Calculated properties

Crystal	Symmetry	Functional	Remark	Calculated direct gap Eg,dir [eV]
lanthanum disilicate	No. 12	DFT-HSE06	-	6.234
LaMn2SiN	Cmcm	DFT-HSE06	doubtful: the k-points may have missed a band edge, or a crossing of bands	0.172